{"compound": "clean copper (111) versus OH-terminated amorphous SiO2 (4.1 OH/nm²)", "system": "initial uptake of bis(cyclopentadienyl)dimethylhafnium after the inhibitor trimethoxy(propyl)silane (100 Pa; a full layer wherever it stays), P_prec = 10 Pa", "method": "transition-state theory on r²SCAN+rVV10 (no better than guessing on published processes)", "remark": "this method missed its lab check on sticking probabilities; first steps on ideal surfaces, not a film's selectivity; one patch of a glass that a learned potential made; the limits are for a further step that takes 1 s or no time; the slab has a lower form; this approach missed its lab check on selectivity; uptake on Cu(111) may be too high", "log10 uptake-rate ratio, Cu(111) over SiO2, at 150 °C (lower bound)": -7.4, "log10 uptake-rate ratio, Cu(111) over SiO2, at 250 °C (lower bound)": -8.4, "log10 uptake-rate ratio, Cu(111) over SiO2, at 350 °C (lower bound)": -7.6, "upper limit of log10 of the uptake rate on Cu(111) over that on SiO2 at 150 °C": -2.7, "upper limit of log10 of the uptake rate on Cu(111) over that on SiO2 at 250 °C": -3.2, "upper limit of log10 of the uptake rate on Cu(111) over that on SiO2 at 350 °C": -3.3}